DFT results

We ran HSE06 on orthorhombic Cs$_2$Pd$_3$Se$_4$ (No. 69) and found that its computed E$_g$ is 1.8 eV. When trigonal CaZn$_2$P$_2$ (No. 164) is calculated with r²SCAN, the computed E$_g$ is 1.1 eV. We ran r2SCAN+D4 on rhombohedral WS$_2$ (tungsten(IV) sulfide) (No. 166) and found that its computed E$_g$ is 1.3 eV. Experimentally, WS2 (2H, P63/mmc) has a band gap of 1.35 eV (single crystal, 300 K, indirect, optical absorption). When orthorhombic ordered Hf$_{0.5}$Ti$_{0.5}$Cl$_2$ (No. 59) is calculated with HSE06, the computed E$_g$ is 1.3 eV.